binary-encounter-Bethe (BEB) theory on Hartree-Fock orbitals with an ωB97M-V threshold gives gaseous TiO(OH) (name: hydroxooxotitanium) (remark: not checked against measurements; its ionization threshold is unsure; Hartree-Fock's electronic state may differ from DFT's) an ionization rate constant K<sub>iz</sub> for Maxwellian electrons at T<sub>e</sub> = 2 eV of 2.3e-16 m³/s, an ionization rate constant K<sub>iz</sub> for Maxwellian electrons at T<sub>e</sub> = 3 eV of 1.7e-15 m³/s, an ionization rate constant K<sub>iz</sub> for Maxwellian electrons at T<sub>e</sub> = 5 eV of 1e-14 m³/s and an ionization rate constant K<sub>iz</sub> for Maxwellian electrons at T<sub>e</sub> = 10 eV of 4.9e-14 m³/s.

binary-encounter-Bethe (BEB) theory on Hartree-Fock orbitals with an ωB97M-V threshold predicts that gaseous Sb(vinyl)2 (name: divinylantimony) (remark: not checked against measurements) has an ionization rate constant K<sub>iz</sub> for Maxwellian electrons at T<sub>e</sub> = 2 eV of 9.6e-16 m³/s, an ionization rate constant K<sub>iz</sub> for Maxwellian electrons at T<sub>e</sub> = 3 eV of 5.5e-15 m³/s, an ionization rate constant K<sub>iz</sub> for Maxwellian electrons at T<sub>e</sub> = 5 eV of 2.7e-14 m³/s and an ionization rate constant K<sub>iz</sub> for Maxwellian electrons at T<sub>e</sub> = 10 eV of 1.2e-13 m³/s.

binary-encounter-Bethe (BEB) theory on Hartree-Fock orbitals with an ωB97M-V threshold predicts that gaseous PMe2(SMe) (name: (methanethiolato)dimethylphosphine) (remark: not checked against measurements) has an ionization rate constant K<sub>iz</sub> for Maxwellian electrons at T<sub>e</sub> = 2 eV of 7e-16 m³/s, an ionization rate constant K<sub>iz</sub> for Maxwellian electrons at T<sub>e</sub> = 3 eV of 4.6e-15 m³/s, an ionization rate constant K<sub>iz</sub> for Maxwellian electrons at T<sub>e</sub> = 5 eV of 2.6e-14 m³/s and an ionization rate constant K<sub>iz</sub> for Maxwellian electrons at T<sub>e</sub> = 10 eV of 1.2e-13 m³/s.

binary-encounter-Bethe (BEB) theory on Hartree-Fock orbitals with an ωB97M-V threshold gives gaseous CH2FBr (name: bromofluoromethane) (remark: not checked against measurements) an ionization rate constant K<sub>iz</sub> for Maxwellian electrons at T<sub>e</sub> = 2 eV of 1.5e-16 m³/s, an ionization rate constant K<sub>iz</sub> for Maxwellian electrons at T<sub>e</sub> = 3 eV of 1.3e-15 m³/s, an ionization rate constant K<sub>iz</sub> for Maxwellian electrons at T<sub>e</sub> = 5 eV of 8.9e-15 m³/s and an ionization rate constant K<sub>iz</sub> for Maxwellian electrons at T<sub>e</sub> = 10 eV of 4.7e-14 m³/s.

binary-encounter-Bethe (BEB) theory on Hartree-Fock orbitals with an ωB97M-V threshold gives gaseous Nb(NtBu)(NEt2) (name: (tert-butylimido)(diethylamido)niobium) (remark: not checked against measurements; Hartree-Fock's electronic state may differ from DFT's; a ground state's spin is unsure) an ionization rate constant K<sub>iz</sub> for Maxwellian electrons at T<sub>e</sub> = 2 eV of 1.8e-15 m³/s, an ionization rate constant K<sub>iz</sub> for Maxwellian electrons at T<sub>e</sub> = 3 eV of 9.3e-15 m³/s, an ionization rate constant K<sub>iz</sub> for Maxwellian electrons at T<sub>e</sub> = 5 eV of 4.8e-14 m³/s and an ionization rate constant K<sub>iz</sub> for Maxwellian electrons at T<sub>e</sub> = 10 eV of 2.2e-13 m³/s.

binary-encounter-Bethe (BEB) theory on Hartree-Fock orbitals with an ωB97M-V threshold predicts that gaseous GaMe(OEt) (name: ethoxo(methyl)gallium) (remark: not checked against measurements) has an ionization rate constant K<sub>iz</sub> for Maxwellian electrons at T<sub>e</sub> = 2 eV of 4.6e-16 m³/s, an ionization rate constant K<sub>iz</sub> for Maxwellian electrons at T<sub>e</sub> = 3 eV of 2.9e-15 m³/s, an ionization rate constant K<sub>iz</sub> for Maxwellian electrons at T<sub>e</sub> = 5 eV of 1.7e-14 m³/s and an ionization rate constant K<sub>iz</sub> for Maxwellian electrons at T<sub>e</sub> = 10 eV of 8.7e-14 m³/s.

binary-encounter-Bethe (BEB) theory on Hartree-Fock orbitals with an ωB97M-V threshold predicts that gaseous CoCl(CO)2 (name: dicarbonylchlorocobalt) (remark: not checked against measurements; Hartree-Fock's electronic state may differ from DFT's) has an ionization rate constant K<sub>iz</sub> for Maxwellian electrons at T<sub>e</sub> = 2 eV of 2e-16 m³/s, an ionization rate constant K<sub>iz</sub> for Maxwellian electrons at T<sub>e</sub> = 3 eV of 1.7e-15 m³/s, an ionization rate constant K<sub>iz</sub> for Maxwellian electrons at T<sub>e</sub> = 5 eV of 1.1e-14 m³/s and an ionization rate constant K<sub>iz</sub> for Maxwellian electrons at T<sub>e</sub> = 10 eV of 6.3e-14 m³/s.

binary-encounter-Bethe (BEB) theory on Hartree-Fock orbitals with an ωB97M-V threshold predicts that gaseous MoCp(CO)(NO) (name: carbonyl(cyclopentadienyl)(nitrosyl)molybdenum) (remark: not checked against measurements; its ionization threshold is unsure; Hartree-Fock's electronic state may differ from DFT's) has an ionization rate constant K<sub>iz</sub> for Maxwellian electrons at T<sub>e</sub> = 2 eV of 1.2e-15 m³/s, an ionization rate constant K<sub>iz</sub> for Maxwellian electrons at T<sub>e</sub> = 3 eV of 6.9e-15 m³/s, an ionization rate constant K<sub>iz</sub> for Maxwellian electrons at T<sub>e</sub> = 5 eV of 3.4e-14 m³/s and an ionization rate constant K<sub>iz</sub> for Maxwellian electrons at T<sub>e</sub> = 10 eV of 1.5e-13 m³/s.

binary-encounter-Bethe (BEB) theory on Hartree-Fock orbitals with an ωB97M-V threshold gives gaseous SF2Br (name: bromodifluorosulfur) (remark: not checked against measurements) an ionization rate constant K<sub>iz</sub> for Maxwellian electrons at T<sub>e</sub> = 2 eV of 9.9e-17 m³/s, an ionization rate constant K<sub>iz</sub> for Maxwellian electrons at T<sub>e</sub> = 3 eV of 9.9e-16 m³/s, an ionization rate constant K<sub>iz</sub> for Maxwellian electrons at T<sub>e</sub> = 5 eV of 7.6e-15 m³/s and an ionization rate constant K<sub>iz</sub> for Maxwellian electrons at T<sub>e</sub> = 10 eV of 4.6e-14 m³/s.

binary-encounter-Bethe (BEB) theory on Hartree-Fock orbitals with an ωB97M-V threshold predicts that gaseous CHBr3 (name: tribromomethane) (remark: not checked against measurements) has an ionization rate constant K<sub>iz</sub> for Maxwellian electrons at T<sub>e</sub> = 2 eV of 3.5e-16 m³/s, an ionization rate constant K<sub>iz</sub> for Maxwellian electrons at T<sub>e</sub> = 3 eV of 3.1e-15 m³/s, an ionization rate constant K<sub>iz</sub> for Maxwellian electrons at T<sub>e</sub> = 5 eV of 2.1e-14 m³/s and an ionization rate constant K<sub>iz</sub> for Maxwellian electrons at T<sub>e</sub> = 10 eV of 1e-13 m³/s.

binary-encounter-Bethe (BEB) theory on Hartree-Fock orbitals with an ωB97M-V threshold gives gaseous Mg(iPr-amd) (name: (N,N'-diisopropylacetamidinato)magnesium) (remark: not checked against measurements) an ionization rate constant K<sub>iz</sub> for Maxwellian electrons at T<sub>e</sub> = 2 eV of 2.8e-15 m³/s, an ionization rate constant K<sub>iz</sub> for Maxwellian electrons at T<sub>e</sub> = 3 eV of 1.2e-14 m³/s, an ionization rate constant K<sub>iz</sub> for Maxwellian electrons at T<sub>e</sub> = 5 eV of 4.9e-14 m³/s and an ionization rate constant K<sub>iz</sub> for Maxwellian electrons at T<sub>e</sub> = 10 eV of 2.1e-13 m³/s.

binary-encounter-Bethe (BEB) theory on Hartree-Fock orbitals with an ωB97M-V threshold gives gaseous Cr(OH) (name: hydroxochromium) (remark: not checked against measurements; Hartree-Fock's electronic state may differ from DFT's) an ionization rate constant K<sub>iz</sub> for Maxwellian electrons at T<sub>e</sub> = 2 eV of 4.9e-16 m³/s, an ionization rate constant K<sub>iz</sub> for Maxwellian electrons at T<sub>e</sub> = 3 eV of 2.5e-15 m³/s, an ionization rate constant K<sub>iz</sub> for Maxwellian electrons at T<sub>e</sub> = 5 eV of 1.2e-14 m³/s and an ionization rate constant K<sub>iz</sub> for Maxwellian electrons at T<sub>e</sub> = 10 eV of 4.6e-14 m³/s.